With r2SCAN+rVV10, we obtain for a short-circuited Ta(111)/wurtzite AlN(0001)/Ta(111) capacitor (8 cation planes thick, bcc Ta strained to fit the film, abrupt single-domain model, at the interface that the polarization points toward) (remark: not checked against measurements; an electrode reconstructed; the film reconstructed here) a number of contacts from film N to electrode Ta, normalized by interface area of 5.1 per nm², a minimum d(N–Ta) across the interface (film N, electrode Ta) of 2.51 Å, a ⟨d⟩ of N(film)–Ta(electrode) contacts of 2.53 Å, a number of contacts from film Al to electrode Ta, normalized by interface area of 25.7 per nm², a minimum d(Al–Ta) across the interface (film Al, electrode Ta) of 2.63 Å and a ⟨d⟩ of Al(film)–Ta(electrode) contacts of 2.88 Å. With vdW-DF2, we obtain for BCl3 on an otherwise clean Ni(111) surface (coverage 1.20 per nm², reacted: split into BCl2 (on Ni) and Cl (on Ni), 1 B-Cl bond opened) (remark: the same calculation in r2SCAN+rVV10 missed its lab check; other products may be lower) an energy change on reactive adsorption of the gas-phase molecule (negative if exothermic) of -0.92 eV. Calculations on a N atom occupying an O lattice site in Cu2O (Pn-3m, No. 224) (charge -1, Td symmetry, local vibrational mode: the only one, 3-fold degenerate) with r2SCAN meta-GGA (remark: its lab check passed, but had no case like this) yield a change in harmonic vibrational frequency on ¹⁵N labelling of the ¹⁴N atom of the defect of -18.5 cm^-1. Calculations on the reaction Ru(EtCp)2(g) + Al(CH3)3(g) → RuAl(s) + 2.12 cyclo[C(CHCH3)CHCHCHCH](g) + 7/10 H2(g) + 2.16 CH4(g) with optB88-vdW//rev-vdW-DF2 (remark: this method missed its lab check, putting depositions too far uphill) yield a reaction energy (electronic) of 0.18 eV, a Gibbs free energy of reaction at 200 °C and 1 bar partial pressure of each gas of -1.92 eV, a Gibbs free energy of reaction at 300 °C and 1 bar partial pressure of each gas of -2.31 eV and a Gibbs free energy of reaction at 400 °C and 1 bar partial pressure of each gas of -2.69 eV. With RPBE on r2SCAN+rVV10 geometries, we obtain for a lone lithium (Li) atom on free-standing pristine graphene, lattice stretched 4% in both in-plane directions (remark: not checked against measurements) a barrier to cross the sheet from its landing position of 5.93 eV. Calculations on an Al atom (bonded to 5 O at 1.81 to 1.96 Å; 6.6 Å into the amorphous Al2O3 from the interface) in a stack of overlayer of Al2O3 on (001)-oriented GaAs terminated by gallium atoms with r2SCAN ΔSCF on HSE06 geometries (remark: atoms' shifts narrowly missed their lab check; one small model of the interface; the frozen core made Al's shifts 12% off in test molecules) yield a ΔEB(Al 2p) referenced to the average line position inside the a-Al2O3 layer of 0.39 eV. Calculations on amorphous Ta2O5 with one added Na atom (charge +1, mean over cells' lowest sites) with r2SCAN meta-GGA (remark: this method missed its lab check; a learned potential made the glass) yield a shortest Na–X distance (X = any atom) of 2.34 Å. With LAK on r2SCAN geometries, we obtain for a Ga atom (bonded to 4 O at 1.85 to 1.93 Å) in reduced-density amorphous InGaZnO4 (ρ = 5.24 g cm⁻³) (defect-free, quenched sample 2) (remark: such values missed their lab check; a learned potential made the glass) a ⁷¹Ga quadrupolar coupling constant C_Q of -18.4 MHz. With r2SCAN+rVV10, we obtain for a free-standing (10-10) film of 6 cation layers cut from wurtzite (P63mc) GaN (2×1 cell, with 2 HF taken up on each face per 33 Å² cell) (remark: not checked against measurements) a bulk-normalized polar displacement at the slab center (component along the bulk polarization) of 100 %, a magnitude of the in-plane cation–anion polar displacement at the film center of 0.640 Å and a mid-film cation–anion polar displacement (out-of-plane magnitude) of 0.000 Å. Calculations on the dissociative attachment process e + FeOF2 → O + FeF2⁻ in the gas phase with r2SCAN-D4//ωB97X-D3(BJ) (remark: not checked against measurements; the double hybrid and the other functionals disagree) yield a thermodynamic threshold energy at 0 K of 1.68 eV. With r2SCAN with semicore states, we obtain for an O atom (bonded to 4 In at 2.17 to 2.31 Å) (the higher in coupling of 2 such) in amorphous In-Zn oxide (In:Zn = 5:1) (defect-free, quenched sample 2) (remark: such values missed their lab check; a learned potential made the glass; the sign means little, as η is near 1) an oxygen-17 quadrupolar coupling C_Q of 1.73 MHz. Calculations on interstitial Cl in an amorphous SiO2 stack with Mo(110) electrodes on both sides and 1.8 extra O per nm² (1.9 Å from the electrode's outer plane at interface 1, 8.9×10¹³ per cm²) with LAK (remark: one site in one model; only its sign was checked against measurements) yield a change in electron barrier height, ΔΦB,n (positive = higher EWF) of 0.04 eV. With r2SCAN+rVV10//rev-vdW-DF2, we obtain for adsorbed MoCl3 on Mo(111) (remark: the same calculation in rev-vdW-DF2 missed its lab check on binding energies; some starts fell apart, so it may be short-lived) a ΔG_ads (harmonic approximation, 200 °C, 10 Pa) of -5.84 eV, a ΔG_ads (harmonic approximation, 300 °C, 10 Pa) of -5.55 eV and a ΔG_ads (harmonic approximation, 400 °C, 10 Pa) of -5.26 eV. Calculations on a substitutional Ga dopant in c-Si (charge -1) with r2SCAN meta-GGA yield a distance of the gallium atom from its nominal lattice position of 0.00 Å. With a mean-field microkinetic model on rev-vdW-DF2 (worse than guessing on published processes), we obtain for thermally activated ALD of NiSi on nickel/silicon-terminated NiSi(111) from the diazadiene complex [Ni(iPr-dad)2], followed by SiHCl3 and finally H2 (doses: 10 Pa for 2 s then 100 Pa for 10 s then 100 Pa for 10 s, with 5 s purges, iPr-dad: 1,4-diisopropyl-1,4-diazabutadiene) (remark: this model missed its lab check; growth from the precursor alone may be false; the model has no sink for the precursor's carbon, so any that stays limits growth; some by-products' volatility is assumed; no growth of NiSi, with solid C favoured; that may be false, as this functional puts deposition too far uphill) a net Ni GPC at 200 °C of 0.00 atoms/nm², a net Si GPC at 200 °C of 0.00 atoms/nm², a net Ni GPC at 300 °C of 0.032 atoms/nm² and a net Si GPC at 300 °C of 0.030 atoms/nm². With LAK on r2SCAN geometries, we obtain for the 1/6⟨2-203⟩ Frank–Shockley partial in InN (P6_3mc, No. 186) (Burgers vector 1/6⟨2-203⟩, line along ⟨11-20⟩, fault plane (0001), lowest core structure found, dipole array with cores 15 Å apart) (remark: the same calculation in HSE06 missed its lab check; the cell has little or no gap, so it may not be converged; bands overlap or are partly filled) a HOMO position above bulk Ev, both cores considered, bulk bandgap 0.23 eV of 1.00 eV and a lowest unoccupied level relative to the bulk VBM (over both cores, bulk band gap 0.23 eV) of 1.10 eV. Calculations on cleavage of fluorine from surface-bound SiClF2, with SiClF and F both staying adsorbed, on C54-TiSi2(111) terminated by silicon with RPBE//rev-vdW-DF2 yield an activation energy from the adsorbed reactant of 0.39 eV. With a collision-limit estimate on PBE0-D3(BJ), we obtain for the gas-phase reaction HfCl(OiPr)3 → Hf(OiPr)3 + Cl (remark: not checked against measurements) a log₁₀ of the upper-bound high-pressure-limit rate coefficient in s⁻¹ at 200 °C of -39.5, a log₁₀ of the upper-bound high-pressure-limit rate coefficient in s⁻¹ at 300 °C of -29.5 and a log₁₀ of the upper-bound high-pressure-limit rate coefficient in s⁻¹ at 400 °C of -22.4. With scalar-relativistic MP2, we obtain for the isolated neutral Mg–Ti diatomic system (lowest electronic state found, relative to the separate atoms) (remark: not checked against measurements) an interaction energy at a separation of 0.45 Å of 814.4 eV, an interaction energy at a separation of 0.5 Å of 595.3 eV, an interaction energy at a separation of 0.6 Å of 342.9 eV, an interaction energy at a separation of 0.7 Å of 216.7 eV, an interaction energy at a separation of 0.8 Å of 146.9 eV and an interaction energy at a separation of 0.9 Å of 102.3 eV. Calculations on an unsupported 8-cation-layer HfO2 (110) slab cleaved from the cubic Fm-3m phase (with 3 H2O taken up on each face per 36 Å² cell) with r2SCAN+rVV10 (remark: not checked against measurements) yield an energy of the parent bulk crystal relative to the bulk monoclinic (P21/c) phase of 203.1 meV per cation. With scalar-relativistic MP2, we obtain for an isolated pair of neutral Li and Sr atoms (lowest electronic state found, head-on collision, by centre-of-mass energy) (remark: not checked against measurements) a r_min at 3000 eV of 0.1744 Å. With rev-vdW-DF2, we obtain for an ordered monolayer of the phosphonic acid C11H25O3P (R-PO(OH)2 → RPO3H* + H*, R = undecyl, H* on a surface anion) on clean alpha-Al2O3 (0001) (3.41 molecules per nm², 2 per cell) (remark: protons moved, so the layer isn't quite the equation's product; includes a rearrangement of the surface) a number of gauche dihedrals in the tail chains of 0 per cell, an average number of bonds between adsorbate and surface, Nb of 2 per molecule and an average length of the bonds between the molecule's oxygen and surface aluminum of 1.79 Å. With r2SCAN+rVV10, we obtain for the reaction OH(surface) + 1/2 Cl2(g) → Cl(surface) + 1/2 O2(g) + 1/2 H2(g) on hydroxylated monoclinic ZrO2 (-111) slab, 4.5 bridging OH per nm², 1.5 OH per nm² replaced by Cl (1.33 nm² cell) (remark: not checked against measurements) an average reaction energy from zero to this coverage of 0.90 eV. With a collision-limit estimate on ωB97M(2)//PBE0-D3(BJ) with Lindemann falloff, we obtain for the gas-phase reaction BH2N(C(CH3)(NCH(CH3)2))(CH(CH3)2) → BH2N(C(CH3)(NCHCH3))(CH(CH3)2) + CH3 (remark: not checked against measurements) a log10 of the upper limit to the rate constant in s⁻¹ at 300 °C in 100 Pa of N2 of -11.3. With r2SCAN+rVV10, we obtain for polar orthorhombic (Pca21) ZrO2 with Sr on 3.12% of the cation sites and compensating vacancies on 1.56% of the O sites ((111) film at +3% biaxial strain, one quasi-random Zr31SrO63 cell) a ⟨Z*⟩ of Sr of 2.62 e, a ⟨Z*⟩ of Zr of 5.34 e and a ⟨Z*⟩ of O of -2.67 e. With r2SCAN-D4/SMD//B3LYP-D4, we obtain for Si–Si bond oxidation in SiHF2-SiH3 (Si cluster model) by aqueous HO2⁻ (3 further explicit waters, etchant at 1 mol/L, multistep oxidation) (remark: this method missed its lab check) a G_rel of the product complex (25 °C, reference: infinitely separated reactants) of -591.6 kJ mol⁻¹. Calculations on an O atom (bonded to 3 Al at 1.83 to 1.89 Å; 2.7 Å from the defect's centre; 1.3 Å into the amorphous Al2O3 from the interface) at Sn on Ga's site with added H (charge +2; 0.5 Å into the amorphous InGaZnO4 from the interface) in a stack of amorphous Al2O3 on amorphous InGaZnO4 with PBEsol ΔSCF on HSE06 geometries (remark: atoms' shifts narrowly missed their lab check; one small model of the interface; includes a wider rearrangement of the stack; atoms move off their sites) yield an O 1s core-level shift relative to the same atom in the defect-free structure of -0.61 eV, an initial-state component of the O 1s CLS vs. the same atom in the defect-free cell of -1.14 eV and a core-hole screening contribution to the O 1s shift with respect to the same atom in the absence of the defect of 0.53 eV. Calculations on wurtzite GaN alloyed with Zn and Nb at 16.7% and 8.33% of the cation sites, respectively (stress-free, one quasi-random Ga36Zn8Nb4N48 cell, lowest unconstrained path found for polarization reversal in 48 formula units) with HSE06 on r2SCAN+rVV10 geometries yield a calculated VBM–CBM gap (at the transition state) of 1.92 eV. Calculations on a polar tetragonal (P4mm) PbTiO3(001) slab between the (001) faces of two short-circuited platinum electrodes (17 cation planes thick, ending in TiO2, fcc Pt strained to fit the film, abrupt single-domain model, with Sn in place of all the outermost cations at its top interface) with RPBE on r2SCAN+rVV10 geometries (remark: not checked against measurements; carriers spilled into the film in r2SCAN+rVV10, so barriers and fields reflect a pinned band edge, not the interface) yield a Δ[(φn,top + φn,bottom)/2] between polarization states (up − down) of 1.11 eV. Calculations on an O atom (in C10H12HfLaO3; bonded to H, Hf and La) of the adsorbed product of the step Hf-O-H* + LaCp3 → Hf-O-La(C5H5)2* + CpH (earlier: HfCl4 binds at O-H and loses Cl as HCl, then H2O replaces the grafted group's Cl with OH, releasing HCl (three times)) on α-cristobalite SiO2(101) slab with single (Q3) silanols at a coverage of 4.9 nm⁻² (coverage 0.61 per nm²) with r2SCAN ΔSCF on r2SCAN+rVV10 geometries (remark: not checked against measurements; the product may have lower forms) yield an O 1s chemical shift referenced to the oxygen atom bonded to 2 H in the free H2O molecule of -1.71 eV, an initial-state contribution to the O 1s core-level shift relative to O bonded to 2 H in gas-phase H2O of 0.93 eV and a core-hole screening part of the O 1s CLS relative to O coordinated to 2 H in an isolated H2O molecule of -2.64 eV. Calculations on a C atom (bonded to 2 H, O and C) of intact adsorbed BuOH on bare W(110) surface (coverage 0.88 per nm²) with r2SCAN ΔSCF on r2SCAN+rVV10 geometries (remark: not checked against measurements) yield a core-level C 1s binding-energy shift (relative to C bonded to 2 H, O and C in gaseous BuOH, after adding the adsorbate-free surface's work function) of -0.47 eV, an initial-state part of the C 1s shift (relative to C bonded to 2 H, O and C in gaseous BuOH, after adding the adsorbate-free surface's work function) of 1.87 eV and a final-state (screening) part of the C 1s shift (relative to C bonded to 2 H, O and C in gaseous BuOH, after adding the adsorbate-free surface's work function) of -2.34 eV. Calculations on aqueous Si-N scission with the HF/H3O⁺ pair as the etchant (Si(CH3)2(NH2)-NHSiH3 cluster for SiCN) (3 further explicit waters, etchant at 1 mol/L, its parts already together, associative path) with PBE0-D3(BJ)/SMD//B3LYP-D4 (remark: this method missed its lab check; ωB97M-V's Si-N barriers are far below those from measured etch rates) yield a ΔG‡ at 25 °C (maximum rise in G from the reactants or any prior minimum) of 31.8 kJ mol⁻¹ and a log10 of the Eyring rate constant per bond (s⁻¹) at 25 °C and 1 M preassociated etchant of 7.2.